Calculated properties

Crystal; Case; Theory; Remark; Result
aminated m-HfO2(001) (3.8 μ-NH2 and 3.8 μ-OH per nm²); tricarbonyl(trimethylenemethane)ruthenium adsorbed, simulation cell cross-section 1.06 nm²; transition-state theory on HSE06-D3(BJ)//r²SCAN+rVV10; "not checked against measurements; a lower, reacted state exists; the slab has a lower form"; "Arrhenius activation energy of molecular desorption (250 °C) 0.63 eV; log10 of the rate constant of molecular desorption in s⁻¹ (150 °C) 9.8; log10 of the rate constant of molecular desorption in s⁻¹ (250 °C) 11.2; log10 of the rate constant of molecular desorption in s⁻¹ (350 °C) 12.2; log10 of the rate constant of molecular desorption in s⁻¹ (450 °C) 12.9"
clean W(110); "TaCl5 adsorbed on a full inhibitor layer of aniline (bound by aniline → C6H6N* + ½ H2; 2.7 per nm²), simulation cell cross-section 1.48 nm²"; transition-state theory on rev-vdW-DF2//r²SCAN+rVV10; "not checked against measurements; with estimated vibrations"; "Arrhenius activation energy of molecular desorption (400 °C) 0.91 eV; log10 of the rate constant of molecular desorption in s⁻¹ (250 °C) 9.0; log10 of the rate constant of molecular desorption in s⁻¹ (400 °C) 11.0; log10 of the rate constant of molecular desorption in s⁻¹ (550 °C) 12.2"
clean TiN (100) facet; "bis(ethylcyclopentadienyl)ruthenium adsorbed on a full inhibitor layer of imidazole (bound by imidazole → C3H3N2* + ½ H2; 3.9 per nm²), less one molecule per cell,, simulation cell cross-section 1.78 nm²"; transition-state theory on rev-vdW-DF2//r²SCAN+rVV10; "not checked against measurements; the inhibitors move aside, over an unknown barrier; with estimated vibrations"; "Arrhenius activation energy of molecular desorption (250 °C) 1.27 eV; log10 of the rate constant of molecular desorption in s⁻¹ (150 °C) 2.7; log10 of the rate constant of molecular desorption in s⁻¹ (250 °C) 5.6; log10 of the rate constant of molecular desorption in s⁻¹ (350 °C) 7.6"
amorphous SiO2 with 4.1 OH per nm²; "MoO2Cl2 adsorbed on a full inhibitor layer of (dimethylamino)dimethyl(octyl)silane (bound by SiMe2(nOct)(NMe2) + H* → SiC10H23* + C2H7N; 2.8 per nm²), 1.45 nm² cell"; transition-state theory on r²SCAN+rVV10; "not checked against measurements; one patch of a glass that a learned potential made; the slab has a lower form; with estimated vibrations"; "Arrhenius activation energy of molecular desorption (400 °C) 0.53 eV; log10 of the prefactor of molecular desorption in s⁻¹ (400 °C) 16.4; log10 of the rate constant of molecular desorption in s⁻¹ (250 °C) 11.3; log10 of the rate constant of molecular desorption in s⁻¹ (400 °C) 12.5; log10 of the rate constant of molecular desorption in s⁻¹ (550 °C) 13.2"
clean Ru(0001); "bis(cyclopentadienyl)dimethylhafnium adsorbed on a full inhibitor layer of trimethoxy(propyl)silane (bound by Si(nPr)(OMe)3 → SiC6H15O3* + ½ H2; 1.9 per nm²), less one molecule per cell,, simulation cell cross-section 1.57 nm²"; transition-state theory on rev-vdW-DF2//r²SCAN+rVV10; "not checked against measurements; with estimated vibrations"; "Arrhenius activation energy of molecular desorption (250 °C) 1.53 eV; log10 of the rate constant of molecular desorption in s⁻¹ (150 °C) 2.1; log10 of the rate constant of molecular desorption in s⁻¹ (250 °C) 5.6; log10 of the rate constant of molecular desorption in s⁻¹ (350 °C) 7.9"
bare Cu(111); "MoO2Cl2 adsorbed on a full inhibitor layer of acetic acid (bound by AcOH → C2H3O2* + ½ H2; 6.7 per nm²), less one molecule per cell,, 1.48 nm² cell"; transition-state theory on optB88-vdW//r²SCAN+rVV10; "not checked against measurements; a small barrier may precede the bound state; the inhibitors move aside, over an unknown barrier; with estimated vibrations"; "Arrhenius activation energy of molecular desorption (400 °C) 1.11 eV; log10 of the rate constant of molecular desorption in s⁻¹ (250 °C) 6.7; log10 of the rate constant of molecular desorption in s⁻¹ (400 °C) 9.1; log10 of the rate constant of molecular desorption in s⁻¹ (550 °C) 10.6"
bare Mo(110); "MoCl5 adsorbed on a full inhibitor layer of octylphosphonic acid (bound by OctPO3H2 → PC8H18O3* + ½ H2; 5.9 per nm²), less one molecule per cell,, 1.54 nm² cell"; transition-state theory on rev-vdW-DF2//r²SCAN+rVV10; "not checked against measurements; each molecule is taken to wait as the bound ion; the adsorbed precursor is ionized, so this holds only at about one per cell; the reference layer relaxed to a lower form; with estimated vibrations"; "Arrhenius activation energy of molecular desorption (400 °C) 1.24 eV; log10 of the rate constant of molecular desorption in s⁻¹ (250 °C) 4.9; log10 of the rate constant of molecular desorption in s⁻¹ (400 °C) 7.6; log10 of the rate constant of molecular desorption in s⁻¹ (550 °C) 9.3"